DFT results

According to AM05, YScTa2O8 (P2) (-0.8% biaxial strain in the (001) plane) has a calculated minimum direct energy gap of 4.194 eV.